Computed values

Calculations on Cu2CoF8 in P-1, no. 2 with HSE06 yield a calculated band gap of 0.77 eV.
With HSE06, we obtain for Ba2YInS5 in Cmc2_1, no. 36 a calculated band gap of 2.71 eV.
With r2SCAN, we obtain for Ag2Zn3Ga2 in C2/m, no. 12 a calculated band gap of 0.00 eV.
With HSE06, we obtain for AgAsSe in Pnma, no. 62 a calculated band gap of 0.05 eV.
With HSE06, we obtain for Mg3Mn4O7 in Immm, no. 71 a calculated band gap of 3.32 eV.
With HSE06, we obtain for Na3POSe3 in Cmc2_1, no. 36 a calculated band gap of 3.00 eV.
With HSE06, we obtain for Na2Sr3NpS6 in C2/m, no. 12 a calculated band gap of 2.89 eV.
With HSE06, we obtain for WFe3 in Immm, no. 71 a calculated band gap of 0.00 eV.